Simulation summary

Compound & System & Theory & Remark & Solute energy at the most stable free-surface site on either side of the fracture, relative to substitutional solution in bulk Mo (negative = segregates) [eV] \\
\hline
Ge at the Mo Σ3 (112) symmetric tilt GB with [1-10] tilt axis (bcc) & area per solute atom of 0.73 nm² & r2SCAN & not checked against measurements & -1.95 \\